First-principles data

MnYBa2S5 in Cmc2_1 by HSE06 -> calculated least direct gap 0.98 eV